{"compound": "gaseous GaFI2", "system": "name: fluorodiiodogallium", "method": "CCSD(T)//ωB97X-D3(BJ)", "remark": "not checked against measurements; probably a little low, as the bonds to iodine come out too short", "vertical electron affinity [eV]": 0.70, "first VDE of the corresponding monoanion [eV]": 2.98}
{"compound": "C solute at the fcc Rh Σ3 (112)[1-10] STGB", "system": "areal solute density 1.41 atoms/nm²", "method": "RPBE", "remark": "the same calculation in r2SCAN missed its lab check", "segregation energy at the most stable site, relative to the most stable site in bulk Rh (negative = bound) [eV]": -0.34}
{"compound": "C2H2* → 2 CH* on N/Ti-terminated TiN(100)", "method": "RPBE//rev-vdW-DF2", "forward activation barrier from the adsorbed reactant [eV]": 1.67, "saddle-point energy with respect to the gaseous reactant [eV]": 1.68}
{"compound": "decomposition step of surface-bound cyclic C(CHC)CHCHCHCHCH to cyclic C(CC)CHCHCHCHCH plus adsorbed H on Ru(10-15)", "method": "optB88-vdW//rev-vdW-DF2", "remark": "the same calculation in rev-vdW-DF2 missed its lab check", "forward activation barrier from the adsorbed reactant [eV]": 0.92}
{"compound": "theta-Al2Cu", "space_group": "I4/mcm", "system": "substitutional Zn impurity at the Al site (Zn_Al)", "method": "PBEsol", "remark": "not checked against measurements", "relaxation volume ΔV_rel [Å^3]": -1.2, "rate of change of formation energy with (001) in-plane biaxial tensile strain [meV/%]": -8, "formation energy change per unit tensile strain under [100] uniaxial stress [meV/%]": -3}
{"compound": "initially bare Cu(111), after adsorbing 18.2 S per nm²", "system": "reaction 1/2 S2(g) → S(surface), 0.66 nm² cell", "method": "r²SCAN+rVV10", "remark": "this method missed its lab check; a rebuilt layer, which a real surface needn't reach", "average reaction energy from zero to this coverage [eV]": -1.51, "average reaction energy from 13.7 per nm² to this coverage [eV]": -1.11}
{"compound": "β-Ga2O3", "system": "O vacancy (V_O), O sublattice position coordinated by 3 Ga atoms, mean separation 1.91 Å, total spin magnetization 1 μB (charge state +1), 0 μB (charge state 0), metastable state of the 0 defect", "method": "HISS", "remark": "one charge is never the lowest (negative U)", "ΔQ (+1/0) [amu^½ Å]": 4.04, "ΔR_max between charge states +1 and 0 [angstrom]": 0.33}
{"compound": "Σ35 (513)[11-2] symmetric tilt grain boundary in fcc Ag", "method": "LAK + Landauer transport", "remark": "the same calculation in r2SCAN missed its lab check", "RA [fΩ m²]": 0.0918, "mean electron reflection probability [%]": 7.56, "area-normalized Landauer conductance [×10¹⁵ S/m²]": 0.8238}
{"compound": "an O vacancy with added NH near the interface of amorphous SiO2 on amorphous InGaZnO4", "system": "6.4 Å into the amorphous InGaZnO4 from interface 1", "method": "r2SCAN", "remark": "one site in one model; a nearby site is lower; a lower state of another sort isn't counted; a lower structure may be missing; the passivant doesn't stay bonded at the defect; includes a wider rearrangement of the stack; an unsure charge correction; not checked against measurements", "passivation reaction energy (negative if exothermic) exchanging atoms with N2 molecules and H2 molecules, Fermi level at mid-gap of amorphous InGaZnO4 [eV]": 0.09, "E_pass for NH3 passivation with H2 evolution, negative if exothermic, E_F = midgap of amorphous InGaZnO4 [eV]": 1.08}
{"compound": "PdY", "space_group": "Cmcm", "method": "RPBE", "remark": "not checked against measurements", "electron-phonon mass enhancement parameter λ": 0.254, "a-axis transport EPC constant": 0.254, "transport electron-phonon coupling constant λ_tr along b": 0.261, "transport electron-phonon coupling constant λ_tr along c": 0.260, "ω_ln (log-averaged phonon frequency) [meV]": 10.7}
{"compound": "amorphous In-Ga-Zn oxide (In:Ga:Zn = 2:2:1)", "system": "O atom (neighbours Ga at 1.91 Å (which has 4 O), Ga at 1.96 Å (5 O), Zn at 1.96 Å (5 O), Zn at 2.23 Å (3 O); 3.18 Å from the defect) at interstitial H (charge -1; as H on metal; nearest metals Zn at 1.6 Å, In at 2.0 Å, In at 3.3 Å, Ga at 3.4 Å and In at 3.6 Å)", "method": "LAK ΔSCF on r²SCAN geometries", "remark": "not checked against measurements; a learned potential made the glass; usually not the lowest form at this charge; includes a lasting rearrangement of the glass; without the cell's charged background, about 0.2 eV higher per unit of positive charge", "oxygen 1s core-level binding energy minus its mean value in the film without defects [eV]": 0.51}
{"compound": "wz-GaN:Li,Hf with 12.5% Li and 25% Hf as percentages of all cation sites", "system": "σ = 0, single SQS configuration, Ga30Hf12Li6N48", "method": "r²SCAN+rVV10", "average QTAIM atomic charge of Ga [e]": 1.65, "average QTAIM atomic charge of Li [e]": 0.88, "average QTAIM atomic charge of Hf [e]": 2.33, "average QTAIM atomic charge of N [e]": -1.72}